{"formula": "body-centered cubic Mo", "case": "(111)-oriented surface, 6.3 Å thick film", "xc": "PBEsol", "average DOS within approximately ±0.2 eV of the Fermi level [states/eV per atom]": 1.056}
{"formula": "Cu3Si", "sg": "I4/mmm", "case": "(100)-oriented surface, 7.2 Å thick film", "xc": "revPBE", "remark": "doubtful: it includes the strain energy of another functional's geometry", "E_surf [J/m2]": 1.11}
{"formula": "CrP", "sg": "P63/mmc", "case": "(11-20)-oriented surface, 7.6 Å thick film", "xc": "SevenNet-l3i5 (machine-learned potential)", "E_surf [J/m2]": 1.31}
{"formula": "Ga2AlAs3", "sg": "Imm2", "xc": "SevenNet-0 (machine-learned potential)", "average volume per atom [Å³ per atom]": 23.7}
{"formula": "W2GeSi3", "case": "(010) surface slab, t_film ≈ 12 Å, surface ∥ parent {110}_tet, Hf replacing the outermost Ge", "xc": "PBE", "avg. NN distance rNN [Å]": 2.569, "thickness between the outermost atoms [Å]": 10.21, "nearest-neighbor distance between a substituted site and the rest of the film [Å]": 2.651}
{"formula": "MoAlB MAB phase", "xc": "r2SCAN+rVV10", "average DOS within approximately ±0.4 eV of the Fermi level [states/eV per atom]": 0.209}
{"formula": "NbMo2", "sg": "Fmmm", "case": "(100)-oriented surface, 6.4 Å thick film", "xc": "PBEsol", "remark": "doubtful: it includes the strain energy of another functional's geometry", "E_surf [J/m2]": 3.51}
{"formula": "KMgAs", "sg": "P63mc", "case": "(11-20) surface, 4.5 Å film", "xc": "PET-OMat-S (machine-learned potential)", "E_surf [J/m2]": 0.35}
{"formula": "BiSb3Se4Te2", "case": "neutral selenium vacancy (VSe) (site 1 of 4) in a sheet, 20 atoms per supercell", "xc": "HSE06@PBE", "EA [eV]": 4.40}
{"formula": "Mg2SnGeO6", "sg": "R3", "xc": "PBE", "K0 [GPa]": 148}
{"formula": "LaYGeI2", "sg": "R3m", "case": "2D form, 3-layer stack", "xc": "PBE+D3(BJ)", "remark": "doubtful", "WF [eV]": 4.78}
{"formula": "zincblende GaAs", "sg": "F-43m", "case": "(110)-oriented surface, 6.0 Å thick film", "xc": "PBEsol", "EA [eV]": 4.86, "experimental value": "electron affinity = 4.07 eV (single crystal, (110) face, photoelectric threshold minus gap)"}
{"formula": "α-GeTe", "sg": "R3m", "case": "(11-20)-oriented surface, 10.6 Å thick film", "xc": "HSEsol", "computed band gap [eV]": 0.97, "experimental value": "bulk GeTe (R3m): optical gap = 0.5 eV"}
{"formula": "SrBiSbO6", "sg": "P312", "xc": "SevenNet-l3i5 (machine-learned potential)", "K0 [GPa]": 78}
{"formula": "D023 TiAl3", "case": "(100)-oriented surface, 7.8 Å thick film", "xc": "PBE", "average DOS within approximately ±0.2 eV of the Fermi level [states/eV per atom]": 0.630}
{"formula": "FeCoNi", "sg": "P2/m", "case": "(001) surface, 18.2 Å film", "xc": "vdW-DF", "remark": "doubtful: it includes the strain energy of another functional's geometry", "E_surf [J/m2]": 2.40}
{"formula": "InGaS2", "sg": "P63mc", "case": "2D form, 1L", "xc": "r2SCAN+D3(BJ)", "computed minimum direct band gap [eV]": 2.532}
{"formula": "hcp Co", "sg": "P63/mmc", "case": "(0001) surface, 15.9 Å film", "xc": "PBE", "magnetic moment per atom [Bohr magnetons per atom]": 1.61}
{"formula": "MnNbO4", "sg": "I-4m2", "xc": "PET-OMat-S (machine-learned potential)", "remark": "doubtful: it relaxed to a cell whose proportions differ from the given one's by over 8%", "average volume per atom [Å³ per atom]": 13.0}
{"formula": "Ga3P2Bi", "sg": "I-4m2", "case": "neutral Ga interstitial, 30-atom cell", "xc": "PBE", "computed highest occupied to lowest unoccupied eigenvalue gap [eV]": 0.000}
{"formula": "ScTaC2", "sg": "R-3m", "case": "(11-20)-oriented surface, 9.5 Å thick film", "xc": "PBEsol", "E_surf [J/m2]": 3.39}
{"formula": "HfOTe", "sg": "P3m1", "case": "(11-20)-oriented surface, 8.8 Å thick film", "xc": "optB88-vdW", "remark": "doubtful: it includes the strain energy of another functional's geometry", "E_surf [J/m2]": 0.42}
{"formula": "Ag2Cu3Al5", "sg": "C2/m", "xc": "SevenNet-0 (machine-learned potential)", "average volume per atom [Å³ per atom]": 15.6}
{"formula": "In5GaSe6", "sg": "Cm", "case": "2D form, 1L", "xc": "PBE+D3(BJ)", "remark": "doubtful", "ionization potential [eV]": 5.95}